1. MoRe₄B₃ [Cmcm, #63]: r2SCAN meta-GGA shear modulus G 150 GPa, Young's modulus 397 GPa
2. GdAl(BO3)2 [Ibam]: HSE06 hybrid DFT calculated Eg (direct) 6.46 eV
3. Ag₃AuGa₄Te₈ [P4̄, #81]: r2SCAN+rVV10 ρ_calc 6.30 g/cm3, decomposition energy (negative if stable) 11 meV per atom, E_coh 3.12 eV atom⁻¹
4. PbSn3As4 [Cmmm]: r2SCAN meta-GGA (remark: with spin-orbit coupling) decomposition energy (negative if stable) 42 meV per atom
5. NH₄In₄I₅ [P4̄, #81]: r2SCAN+rVV10 calculated Eg (direct) 2.09 eV
6. LuCuZn₂Te₃Se [R3m, #160], carriers: electrons: HSE06 with spin-orbit coupling where it matters, over all directions electron band mass 0.52 m₀
7. V₂SnC MAX phase, compare: mixture: RPBE DFT-RPBE band gap energy Eg 0.00 eV
8. Pr₂Fe₂O₃Te₂ [I4/mmm, #139], (105)-oriented surface: r2SCAN meta-GGA (remark: 4f levels left out) ionization potential (IP) 3.79 eV
9. Sr₂Bi₂ZnTi₃O₁₂ [C2, #5]: a switching path (energies and Berry phases in r2SCAN) intrinsic coercive field 9.2 MV/cm
10. ScSe (scandium monoselenide) [P6̄m2, #187]: r2SCAN meta-GGA magnetization M 0.44 μB per atom
11. GaAsO₄ (gallium orthoarsenate) [Cmmm, #65], temperature: 300: Boltzmann equation in r2SCAN directionally averaged lattice thermal conductivity κL at 300 K from the r2SCAN phonon BTE 30.52 W/(m K), minimum over directions of the lattice thermal conductivity κl at 300 K from r2SCAN Boltzmann transport 13.54 W/(m K), κL anisotropy (max/min) at 300 K from the r²SCAN phonon BTE 3.05, average frequency-normalised phonon linewidth at 300 K (Boltzmann transport, r2SCAN) 1.13 %, off-diagonal fraction κOD/κL at 300 K (BTE, r2SCAN) 0.90 %
12. PtAsSe [P2₁3, #198]: r2SCAN+rVV10 ρ_calc 10.14 g/cm3, decomposition energy (negative if stable) 82 meV per atom, E_coh 4.40 eV atom⁻¹, DOS at EF 0.51 per eV per atom